amorphous In-Zn mixed oxide with a molar In-to-Zn ratio of 1:1, In atom (bonded to 6 O; 3.84 Å from the defect) at an O vacancy with one H 2.0 Å away (charge -1; as H on metal; the missing O was bonded to 3 In and 1 Zn; the metals nearest to the vacant site are Zn at 1.5 Å, In at 2.0 Å, In at 2.3 Å, In at 2.8 Å and In at 3.0 Å) by HSE06 on r²SCAN geometries (remark: such values missed their lab check, which had only other elements; a learned potential made the glass; it may ionize in a larger cell; metals trap two of the electrons, and in HSE06 such forms are almost never as stable as charge +1) → ¹¹⁵In quadrupolar coupling constant C_Q 256 MHz
cubic GaAs, (Be_Ga + O_As) complex, charge -1, spin 1/2, about Cs symmetry by DD-PBE0 on HSE06 geometries (remark: this charge is never the stable one) → total arsenic spin population 0.33 electrons, total beryllium spin population 0.01 electrons, total gallium spin population 0.58 electrons, total oxygen spin population 0.08 electrons
amorphous Ta2O5 with 4.7 OH groups/nm², N atom (in C6H17HfN2O; bonded to 2 C and Hf; one of 2 alike) of the adsorbed product of the step O-Hf(NEtMe)3* + H2O → O-Hf(NEtMe)2(OH)* + HNEtMe (earlier: Hf(NEtMe)4 binds at O-H and loses NEtMe as HNEtMe), coverage 0.79 per nm² by r²SCAN ΔSCF on r²SCAN+rVV10 geometries (remark: its lab check passed, but had no case like this; one small patch, and a learned potential made the glass; the surface is metastable, as it has a lower form; the product may have lower forms) → EB(N 1s) (adsorbate-free surface E_vac = 0, calibrated to one experimental line) 402.07 eV
gas-phase abstraction TS for Ti(CH3)Cl3 + Cl → Ti(CH2)Cl3 + HCl, doublet path by ωB97X-D3(BJ) → modulus of the imaginary frequency ω‡ 1278 cm^-1, carbon–chlorine interatomic distance for the additional bond joining the reactants 2.83 Å, bond order (Mayer) of the additional C···Cl bonding interaction between the reactants 0.13, q_Hirshfeld (first reactant fragment) 0.15 e, excess of spin-up over spin-down electrons on the first reactant's atoms 0.61
TiN/o-ZrO2/TiN stack in short circuit ((001)-oriented Pca2_1 film, Ti-terminated (111) electrodes), 8 cation planes thick, rock-salt TiN strained to fit the film, abrupt single-domain model, polarization counted from cubic fluorite, with 1/2 H added for each outermost cation at its top interface, polarized toward the top interface by PBEsol on r²SCAN+rVV10 geometries (remark: not checked against measurements) → out-of-plane electric field Ez inside the film (negative if antiparallel to P) -1.5 MV/cm
dimerized Ge(100)-(2×1) with one terminal Ge-H bond per dimer atom, etch step (*Ge)2(*GeH)GeF + HF(g) + H2O(g) → (*Ge)2GeF2 + *GeH2 + H2O(g) (HF breaking the Ge-Ge dimer bond, with H2O as the proton's relay), 1.28 nm² cell by r²SCAN+rVV10 (remark: this method missed its lab check on barriers) → activation barrier relative to the adsorbed reactants 1.36 eV
bond-breaking step that turns adsorbed SiCl2F2 into adsorbed SiClF2 plus chlorine adatom on Si/Ti-terminated Ti5Si3(0001) by optB88-vdW//rev-vdW-DF2 (remark: not checked against measurements; the program warned about an electronic state) → reaction energy E_rxn, non-interacting separate adsorbates -1.80 eV
wurtzite GaN (P63mc), Fe on Ga's site next to a vacancy of Ga, net spin 3 μB at charge +1 and 2 μB at charge 0 by r2SCAN (remark: the spin is unsure; may be a broken-symmetry spin state; such energies were too low in their lab check) → classical (Franck-Condon) emission energy for radiative electron capture at charge +1 1.89 eV, vertical hole photoionization energy of the defect in charge state +1 0.48 eV
Si (No. 227), aluminum on the silicon site at the undissociated 60° dislocation, Burgers vector 1/2⟨110⟩, line along ⟨110⟩, glide plane (111), core structure: glide set, with a 5/7 ring and its core atoms paired along the line, one defect per 15.4 Å of line by r2SCAN (remark: this method missed its lab check) → segregation energy to the dislocation with EF at VBM + 0.21 eV, sign chosen so that positive means attraction 0.80 eV, segregation energy to the dislocation with EF at VBM + 0.34 eV, sign chosen so that positive means attraction 0.80 eV
C-type Sc2O3, (F_O + F_O) complex, charge 0, atom: F with 3 Sc at 2.06 to 2.21 Å, 1 F at 2.35 Å and 2 O at 2.39 to 2.62 Å, part of the defect by r²SCAN ΔSCF (remark: such values missed their lab check, which had only other elements) → F 1s core-level binding energy shift relative to substitutional F on the O site in charge state +1 -1.68 eV, initial-state contribution to the F 1s core-level shift relative to substitutional F on the O site in charge state +1 -1.50 eV, final-state relaxation contribution to the F 1s BE shift (reference: F on the O sublattice at charge +1) -0.18 eV
ZrO2:Ga (Pca2₁, 12.5% cation-site substitution, 3.12% of O sites vacant for charge balance), (111) film at 0% biaxial strain, one quasi-random Zr28Ga4O62 cell by r²SCAN+rVV10 (remark: not checked against measurements; the polar phase is strongly distorted) → unit-cell edge length a 5.262 Å, b-axis length 5.027 Å, lattice parameter c 5.096 Å
O vacancy near the interface of ZrO2 on SiO2 on Si(001), 2.8 Å into the amorphous ZrO2 from interface 3, the second interface of SiO2 with ZrO2, at a site bonded to 4 Zr by r2SCAN (remark: one site in one model; shallow levels aren't counted) → preferred charge state for a Fermi level at the Si valence-band edge 1 e, q at EF = E_CBM of Si 0.00 e
HfZrO4 (No. 7), (La_Hf + Y_Zr) complex, polar orthorhombic phase, Hf and Zr in alternate (001) planes, charge -1, spin 1/2, about C1 symmetry by PBEsol on HSE06 geometries (remark: this charge is never the stable one; the defect's images may have set the spin's place) → total hafnium spin population -0.02 electrons, total lanthanum spin population 0.01 electrons, total oxygen spin population 1.02 electrons, total yttrium spin population 0.00 electrons, total zirconium spin population -0.01 electrons
OsAl (Pm-3m), free-standing 0.45 nm diameter [110] nanowire, 5 atoms per repeat, as Al3Os2 by r2SCAN → fractional coordination loss 1 − ⟨Z⟩/Z_bulk of the ideal cut (neighbors within 3.12 Å) 60 %, undercoordinated atom fraction (as cut, before relaxation) 100 %
MoSi2 (I4/mmm), interstitial Be by PBEsol on r²SCAN geometries (remark: not checked against measurements; may not be converged with the cell's size) → dissolution energy of Be, referenced to bulk Be 2.04 eV
short-circuited Rh/o-Hf0.5Zr0.5O2/Rh heterostructure (polar Pca2_1 phase, all layers (111)-oriented), 6 cation planes thick, ordered alloy, fcc Rh strained to fit the film, abrupt single-domain model, polarization counted from cubic fluorite, with 1/2 H added for each outermost cation at its top interface, polarized away from the top interface, planes counted from the interface that the polarization points away from by r²SCAN+rVV10 (remark: not checked against measurements) → layer-resolved out-of-plane cation–anion polar shift (cation layer 1) 0.14 Å, layer-resolved out-of-plane cation–anion polar shift (cation layer 2) 0.17 Å, layer-resolved out-of-plane cation–anion polar shift (cation layer 3) 0.17 Å, layer-resolved out-of-plane cation–anion polar shift (cation layer 4) 0.17 Å, layer-resolved out-of-plane cation–anion polar shift (cation layer 5) 0.17 Å, layer-resolved out-of-plane cation–anion polar shift (cation layer 6) 0.22 Å
the aqueous cleavage of the Si-Si bond of SiH3-SiH3 (a cluster model of silicon) by F⁻, no further explicit waters, etchant at 1 mol/L, associative path by ωB97M-V/C-PCM//B3LYP-D4 (remark: this method missed its lab check; with so few waters the separated reactants lie too high, so the etchant seems too reactive) → Gibbs free energy of association of the separated reactants into the reactant complex at 25 °C 12.4 kJ/mol, G(TS1) − G(separated reactants) for Si–F formation at 25 °C 19.3 kJ/mol, Gibbs energy of the addition intermediate at 25 °C measured from the isolated reactants -29.0 kJ/mol, relative free energy of the product complex (PC) at 25 °C, with the sum of the isolated reactants set to zero 6.9 kJ/mol
amorphous In-Ga-Zn oxide (In:Ga:Zn = 5:1:3), O atom (bonded to 3 In and 1 Zn; 3.12 Å from the defect) at interstitial H (charge -1; as a hydroxyl; nearest metals Zn at 2.3 Å, In at 2.6 Å, Ga at 2.8 Å, In at 2.9 Å and Zn at 3.0 Å) by LAK on r²SCAN geometries (remark: such values missed their lab check; a learned potential made the glass; it may ionize in a larger cell; metals trap two of the electrons, and in HSE06 such forms are almost never as stable as charge +1) → ¹⁷O NMR quadrupolar coupling parameter C_Q -1.91 MHz
hydroxylated α-Al2O3(0001) surface with 15.3 bridging OH groups per nm², N atom (in a molecule with no bond to the surface; bonded to C and W; one of 2 alike) of intact adsorbed W(NtBu)2(NMe2)2, coverage 0.73 per nm² by r²SCAN ΔSCF on r²SCAN+rVV10 geometries (remark: not checked against measurements) → core-level N 1s binding-energy shift (relative to N bonded to C and W in gaseous W(NtBu)2(NMe2)2) -0.62 eV, initial-state part of the N 1s shift (relative to N bonded to C and W in gaseous W(NtBu)2(NMe2)2) 0.01 eV, final-state (screening) part of the N 1s shift (relative to N bonded to C and W in gaseous W(NtBu)2(NMe2)2) -0.63 eV
subsurface interstitial N under the Si/Ti-terminated TiSi(210) surface, axes b < c < a, the most weakly bound atom of an adsorbed layer of 5.1 N atoms/nm² (5 per cell), with the others left on the surface, most stable site up to 2.15 Å deep by rev-vdW-DF2 (remark: this method missed its lab check on pure metals) → ΔE relative to on-surface N 0.29 eV
amorphous In-Zn mixed oxide with a molar In-to-Zn ratio of 1:5, O atom (neighbours Zn at 1.98 Å (which has 4 O), Zn at 2.01 Å (4 O), Zn at 2.02 Å (4 O), Zn at 2.14 Å (4 O), Zn at 2.24 Å (4 O); 2.37 Å from the defect) at an O vacancy (charge +2; the missing O was bonded to 4 Zn; nearest metals Zn at 1.7 Å, Zn at 2.4 Å, Zn at 2.7 Å, Zn at 2.9 Å and In at 3.1 Å) by HSE06 on r²SCAN geometries (remark: such values missed their lab check; a learned potential made the glass; includes a lasting rearrangement of the glass) → ¹⁷O NMR quadrupolar coupling parameter C_Q 1.71 MHz, EFG asymmetry parameter η 0.72
zinc blende BN, (Va_B + H_i) complex, charge -1, spin 1/2, about Cs symmetry, nucleus: B with 4 N at 1.52 to 1.58 Å, 1.52 Å from the atom with the most spin by HSE06 → CQ(¹¹B) 0.44 MHz, EFG asymmetry parameter η 0.49, Voronoi spin population of the atom -0.009 electrons, l = 0 projected spin population in the atom's PAW sphere -0.004 electrons, l = 1 component of the spin population in the atom's PAW sphere -0.014 electrons
diffusion of the pair of substitutional Ni and a vacancy on Si sites in bulk C54 TiSi2 by RPBE (remark: not checked against measurements) → activation barrier for migration 0.78 eV
gaseous V2(OiPr)8 in the saturated vapor over solid V2(OiPr)8, molecular crystal, space group P-1, 1 formula unit per primitive cell by PBE0-D4//rev-vdW-DF2 (remark: the same calculation in rev-vdW-DF2 missed its lab check on differences between like compounds; melting and decomposition are ignored; this method overstates metal-organics' vapor pressures, on average over tenfold) → mole fraction x at the 1 Torr vapor-pressure temperature 2.7e-05